Computed values

r2SCAN meta-GGA run on TaWMoS6 [P3m1], (0001) in-plane biaxial strain of -1.5% finished: DOS near E_F (about ±0.2 eV) = 0.250 states/eV per atom
PET-OMAD-S (machine-learned potential) run on ordered Sn2Al0.5In0.5N [P-6m2] (remark: without LO-TO splitting) finished: highest Γ-point phonon frequency = 214 cm^-1